{"compound": "amorphous In-Ga-O with In:Ga = 2:1", "system": "O atom (bonded to 3 In and 1 Ga at 1.87 to 2.30 Å), defect-free, quenched sample 7", "method": "r²SCAN", "remark": "such values missed their lab check; a learned potential made the glass", "quadrupole coupling C_Q of ¹⁷O [MHz]": 3.64, "field-gradient asymmetry η": 0.55}
{"compound": "amorphous In-Zn-O with In:Zn = 1:3", "system": "O atom (bonded to 1 In and 3 Zn; 3.04 Å from the defect) at an O vacancy holding one H (charge -1; as H on metal; the missing O was bonded to 2 In and 1 Zn; nearest metals Zn at 1.9 Å, In at 2.1 Å, In at 2.2 Å, Zn at 2.6 Å and Zn at 2.9 Å)", "method": "LAK on r2SCAN geometries", "remark": "such values missed their lab check; a learned potential made the glass; it may ionize in a larger cell; metals trap two of the electrons, and in HSE06 such forms are almost never as stable as charge +1", "quadrupole coupling C_Q of ¹⁷O [MHz]": -2.11}
{"compound": "amorphous Ga-Zn-O with Ga:Zn = 1:2", "system": "O atom (bonded to 2 Ga and 1 Zn; to 2 Ga and 2 Zn without the defect; 3.00 Å from the defect) at an O vacancy with one H 3.9 Å away (charge -1; as H on metal; the missing O was bonded to 1 Ga and 3 Zn; the metals nearest to the vacant site are Zn at 1.5 Å, Zn at 1.6 Å, Zn at 1.8 Å, Zn at 2.0 Å and Zn at 3.3 Å)", "method": "HSE06 on r2SCAN geometries", "remark": "such values missed their lab check; a learned potential made the glass; metals trap two of the electrons, and in HSE06 such forms are almost never as stable as charge +1", "quadrupole coupling C_Q of ¹⁷O [MHz]": 4.90}
{"compound": "amorphous In-Ga-Zn-O (In:Ga:Zn = 1:3:6)", "system": "O atom (bonded to 1 Ga and 3 Zn; 2.83 Å from the defect) at interstitial H (charge +1; as a hydroxyl; nearest metals Zn at 2.2 Å, Zn at 2.4 Å, Ga at 2.4 Å, In at 2.7 Å and Zn at 2.8 Å)", "method": "HSE06 on r2SCAN geometries", "remark": "such values missed their lab check; a learned potential made the glass", "quadrupole coupling C_Q of ¹⁷O [MHz]": -2.74}